DFT-PBEsol gives Cl substituting for Mo at the (112)[1-10] symmetric tilt grain boundary in C11b MoSi2 (one solute atom per 0.82 nm²) (remark: not checked against measurements; the solute relaxes over 1 Å off that site) an E_seg at the most stable segregation site, relative to a substitutional site in bulk MoSi2 (negative if bound) of -1.95 eV.

DFT-r2SCAN predicts that B substituting for Si at the coincidence interface of tetragonal MoSi2(110) with β-Si3N4(0001) (solute occupying the most compressed Si site, one per 0.53 nm², surface cells matched 3:1, rotated by 29.9°, Si3N4 strained 3.1% and 2.8%) (remark: not checked against measurements; an idealized interface, with no sites tried inside the Si3N4; the solute relaxes over 1 Å off that site) has an impurity segregation energy with respect to a substitutional lattice site in bulk MoSi2 (negative if bound) of -0.91 eV.

DFT-r2SCAN gives P substituting for Si at the coincidence interface of tetragonal MoSi2(110) with Si-terminated 3C-SiC(111) (substituting for Si 1.0 Å from the interface plane, one solute atom per 0.71 nm², matched at 4:9 surface cells, rotated by 0.1°, SiC strained by -2% and -2.3%) (remark: not checked against measurements; an idealized interface, with no sites tried inside the SiC) an impurity segregation energy with respect to a substitutional lattice site in bulk MoSi2 (negative if bound) of -0.69 eV.

DFT-r2SCAN gives S substituting for Si at the coincidence interface of tetragonal MoSi2(110) with N-terminated TiN(111) (substituting on the most open Si site, one solute atom per 0.71 nm², matched at 4:9 surface cells, rotated by 0.1°, TiN strained by 0.9% and 0.6%) (remark: not checked against measurements; an idealized interface, with no sites tried inside the TiN) an impurity segregation energy with respect to a substitutional lattice site in bulk MoSi2 (negative if bound) of -1.77 eV.

DFT-r2SCAN predicts that Cl substituting for Mo at the coincidence interface of tetragonal MoSi2(110) with Ta-terminated WC-type TaN(0001) (one solute atom per 0.71 nm², matched at 4:9 surface cells, rotated by 0.1°, TaN strained by 2.8% and 2.5%) (remark: not checked against measurements; an idealized interface, with no sites tried inside the TaN) has an E_seg at the most stable segregation site, relative to a substitutional site in bulk MoSi2 (negative if bound) of -3.31 eV.

DFT-r2SCAN predicts that Si substituting for Mo at the metastable form of the coincidence interface of tetragonal MoSi2(110) with O-terminated α-quartz SiO2(0001) (substituting for Mo 1.7 Å from the interface plane, one antisite atom per 1.59 nm², matched at 9:7 surface cells, rotated by 19°, SiO2 strained by 4.4% and 4%) (remark: not checked against measurements; an idealized interface, with no sites tried inside the SiO2; the partner has distorted; the clean interface may be only metastable; the host has moments that may be an artifact) has an impurity segregation energy with respect to a substitutional lattice site in bulk MoSi2 (negative if bound) of -7.12 eV.

DFT-r2SCAN gives Cl substituting for Mo at the coincidence interface of tetragonal MoSi2(110) with N-terminated wurtzite AlN(000-1) (1 solute per 0.71 nm², 4:9 surface unit cell match, twist angle 0.1°, AlN strain -2.8% and -3.1%) (remark: not checked against measurements; an idealized interface, with no sites tried inside the AlN) an E_seg at the most stable segregation site, relative to a substitutional site in bulk MoSi2 (negative if bound) of -4.51 eV.